According to r2SCAN with HSE06 band edges, a film of Eu on InGaP<sub>2</sub>(001) (remark: this method failed a lab check: a barrier's change between two contacts on one III–V crystal; this method failed a lab check: a barrier's change between two nitrides or other such compounds on Si or Ge) has a barrier height Φ<sub>Bn</sub> of 0.28 eV and a barrier height Φ<sub>Bp</sub> of 1.45 eV.

At the r2SCAN+rVV10 with HSE06 band edges level, a HfNI/SnSe heterobilayer (remark: this method failed a lab check: barrier for holes) shows a valence band offset ΔE<sub>v</sub> (positive if lower in HfNI) of 0.588 eV.

According to r2SCAN+rVV10, the In<sub>2</sub>O<sub>3</sub>(100) [Ia-3]/Bi<sub>2</sub>MgO<sub>6</sub>(100) [P4<sub>2</sub>/mnm] interface has an interface separation energy of 1.35 J m-2, a shortest film–substrate distance of 2.01 Å and a dipole potential step across the interface of -0.55 eV.

According to r2SCAN+rVV10 with HSE06 band edges, the Sn(101)–1L-MoSi<sub>2</sub>N<sub>4</sub> interface (remark: this method failed a lab check: a barrier's change between two contacts, against spectra) has a barrier height Φ<sub>Bn</sub> of 0.454 eV and a barrier height Φ<sub>Bp</sub> of 1.923 eV.

At the r2SCAN+rVV10 level, the LiC(112) [Immm]/InSbS<sub>3</sub>(001) [Pnma] interface shows an interface separation energy of 0.24 J m-2, a shortest film–substrate distance of 2.44 Å and a dipole potential step across the interface of -0.51 eV.

At the r2SCAN+rVV10 level, the SrZrO<sub>3</sub>(010) [Pnma]/Al(100) [Fm-3m] interface (remark: carriers leaked into the film; it rests on a soft mode; an idealized interface; this method failed its lab check) shows an inverse interfacial capacitance density including ionic relaxation of -1.5 m²/F and an EOT increase with ions allowed to relax of -0.5 Å.

At the r2SCAN+rVV10 level, the TmAu(111) [Pm-3m]/In<sub>2</sub>Ge<sub>2</sub>O<sub>7</sub>(010) [C2/m] interface (remark: this method failed a lab check: work of separation) shows an interface separation energy of 3.08 J m-2.

According to r2SCAN+rVV10, the MoC(10-11) [P-6m2]/CuSbS<sub>2</sub>(001) [Pnma] interface has a shortest film–substrate distance of 1.98 Å and a dipole potential step across the interface of -1.09 eV.

At the r2SCAN+rVV10 with dielectric-dependent hybrid r2SCAN band edges level, Fd-3m Ge(110) on I-42d ZnGeAs2(110) (remark: not checked against measurements) shows a valence band offset ΔE<sub>v</sub> (positive if lower in ZnGeAs<sub>2</sub>) of 0.48 eV and a conduction band offset ΔE<sub>c</sub> (positive if lower in ZnGeAs<sub>2</sub>) of 0.12 eV.

At the r2SCAN+rVV10 with HSE06 band edges level, a ZnO(10-10) [P6<sub>3</sub>mc]/Zn<sub>2</sub>SnO<sub>4</sub>(101) [Imma] [spinel (111)] junction shows a valence band offset ΔE<sub>v</sub> (positive if lower in Zn<sub>2</sub>SnO<sub>4</sub>) of 0.77 eV and a conduction band offset ΔE<sub>c</sub> (positive if lower in Zn<sub>2</sub>SnO<sub>4</sub>) of 0.47 eV.

At the r2SCAN with HSE06 band edges level, Ta2AlC on AlP(001) (remark: this method failed its lab check) shows a barrier height Φ<sub>Bn</sub> of 0.46 eV and a barrier height Φ<sub>Bp</sub> of 1.80 eV.

At the r2SCAN with HSE06 band edges level, Ir on InGaP2(110) (remark: this method failed a lab check: a barrier's change between two contacts on one III–V crystal; this method failed a lab check: a barrier's change between two nitrides or other such compounds on Si or Ge) shows a barrier height Φ<sub>Bn</sub> of 0.82 eV and a barrier height Φ<sub>Bp</sub> of 0.91 eV.

At the hybrid DFT (HSE06) level, substitutional C on the As or P site at the In<sub>0.5</sub>Al<sub>0.5</sub>As/InP(001) heterointerface (2D concentration of 1.43×10¹⁴ atoms per cm²) shows an interface segregation energy with respect to a bulk-like site in InP of -0.31 eV, an interface segregation energy with respect to a bulk-like site in In<sub>0.5</sub>Al<sub>0.5</sub>As of 0.20 eV and an impurity energy difference (In<sub>0.5</sub>Al<sub>0.5</sub>As bulk minus InP bulk) of -0.51 eV.

According to r2SCAN+rVV10, the NbIr<sub>3</sub>(100) [Pm-3m]/Cu<sub>2</sub>CdSnS<sub>4</sub>(001) [I-42m] interface (remark: this method failed a lab check: work of separation) has an interface separation energy of 2.58 J m-2.

According to r2SCAN+rVV10, Pm-3m TiIr3(100) on Pm-3m BaNbO3(100) has an interface separation energy of 2.68 J m-2, a shortest film–substrate distance of 2.08 Å and a ΔΦ (TiIr<sub>3</sub> relative to BaNbO<sub>3</sub>) of 2.82 eV.

According to r2SCAN+rVV10, F-43m BeTe(110) on I-42d MgSiAs2(110) (remark: this method missed its lab check) has a valence band offset ΔE<sub>v</sub> (positive if lower in MgSiAs<sub>2</sub>) of 0.29 eV and a conduction band offset ΔE<sub>c</sub> (positive if lower in MgSiAs<sub>2</sub>) of 0.88 eV.